First-principles data

We ran PET-OMat-S (machine-learned potential) on InCu2Au3 (P-6m2) and found that its elastic constant C44 is 36.72 GPa, its Poisson's ratio (Hill average) is 0.418, its longitudinal speed of sound in a polycrystal is 3.088 km/s, its transverse speed of sound in a polycrystal is 1.159 km/s and its elastic Debye temperature is 152.2 K. When Mg2SrPAs (P3m1) is calculated with PET-OMat-S (machine-learned potential), the elastic constant C44 is 41.63 GPa, the Poisson's ratio (Hill average) is 0.204, the longitudinal speed of sound in a polycrystal is 5.502 km/s, the transverse speed of sound in a polycrystal is 3.356 km/s and the elastic Debye temperature is 380.0 K. When Al4BAs5 (R3m) is calculated with GFN1-xTB (tight binding), the elastic constant C44 is 21.40 GPa, the Poisson's ratio (Hill average) is 0.350, the Vickers hardness (empirical estimate) is 3.994 GPa, the longitudinal speed of sound in a polycrystal is 5.290 km/s, the transverse speed of sound in a polycrystal is 2.540 km/s and the elastic Debye temperature is 313.3 K. When InZnAuTi (F-43m) is calculated with PBEsol, the elastic constant C44 is 48.12 GPa, the Drude plasma energy (mean over directions) is 3.289 eV, the resistivity times mean free path, ρλ (mean over directions) is 15.72 10⁻¹⁶ Ω m² and the Poisson's ratio (Hill average) is 0.422.